First-principles data

PBEsol run on Si: the Si(001) surface with 1 As, 1 Si and 2 H added, structure ac1ea8 finished: ΔE vs. initial structure = -0.07 eV